First-principles data

compound, system, theory, "Cu 2p3/2 binding energy (referenced to the Fermi level, calibrated to one measured line) [eV]", E_B(Cu 2p3/2) − E_B(substrate Cu 2p3/2) [eV]
clean Cu(100), "surface Cu atom (bonded to 8 Cu, and to N of the adsorbate; 0.1 Å above the adsorbate-free surface's top heavy atom; one of 4 alike) beside adsorbed atomic N, coverage 0.99 per nm²", RPBE ΔSCF on r2SCAN+rVV10 geometries, 932.59, -0.22